DFT results

At the HSE06 level, triclinic Co2Ni3Pt5Cu6 [P1, no. 1] (P1 ordering, 62% unlike pairs) (remark: doubtful: it includes the strain energy of another functional's geometry) shows an energy relative to the P1 ordering with 59% unlike pairs of 9.625 meV per atom.